Task: estimate the r²SCAN+rVV10 result for FrSb2S4 (space group P-1).
Answer: m*h (7° off [110]) 0.96 m_0, m*h (9° off [11̄1̄]) 1.4 m_0 and m*h (8° off [11̄1]) 2.7 m_0

Q: What does DFT (r2SCAN) give for rhombohedral K₂PdO₆H₆ (space group R3̄)?
A: The ab-plane hole mass is 6.5 m_0 and the hole effective mass along c is 5.6 m_0.